compound; theory; log10 k_fwd (s⁻¹) at 200 °C; log10 k_fwd (s⁻¹) at 300 °C; log10 k_fwd (s⁻¹) at 400 °C; log₁₀(k_−1/s⁻¹), reverse step, per site with θ = 1 for each reacting adsorbate, T = 300 °C
elementary step CH3C(O)C(CH)CH2* + * → CH2C(CH)C(CH2)O* + H* on Ru(10-11); harmonic transition-state theory on RPBE//rev-vdW-DF2; 7.1; 8.1; 8.8; 6.3